Simulation summary

a (110) superlattice of perovskite SrTiO3 and BaTiO3, 3 and 1 cation planes in turn, stress-free, space group Pm, pseudocubic axes a ≤ b, single domain at 0 K and fixed strain by r2SCAN+rVV10 with PBEsol's Born charges and ε∞ (remark: this method missed its lab check; functionals disagree over twofold along one direction; functionals disagree on how polar it is; the cell is polar, so this may be a frozen ferroelectric's response; omits the quantum motion that keeps real SrTiO3 non-polar) => lowest principal static k-value 101, second-largest principal static dielectric constant 183, largest principal zero-frequency dielectric constant 445
isolated neutral Al–K diatomic system, lowest electronic state found, head-on collision, vs. center-of-mass energy by scalar-relativistic ωB97M-V (remark: not checked against measurements) => distance of closest approach r0 at E = 1 eV 2.293 angstrom, distance of closest approach r0 at E = 3 eV 1.972 angstrom, distance of closest approach r0 at E = 10 eV 1.571 angstrom, distance of closest approach r0 at E = 30 eV 1.257 angstrom, distance of closest approach r0 at E = 100 eV 0.937 angstrom, distance of closest approach r0 at E = 300 eV 0.643 angstrom
gas-phase ion-pair formation e⁻ + SiMe(OMe) → Si(OMe)⁺ + CH3⁻ + e⁻ by CCSD(T)//ωB97X-D3(BJ) (remark: not checked against measurements) => Eth (thermochemical, 0 K) 9.30 eV
one C-for-Si substitution 5.6 Å deep in ZrSi2(021) with Si termination, axes c < a < b by BEEF-vdW on rescaled rev-vdW-DF2 geometries (remark: the same calculation in rev-vdW-DF2 missed its lab check on pure metals) => substitution energy of C for Si (C referenced to gas-phase CH4 minus 2 H2, Si to solid Si) 3.03 eV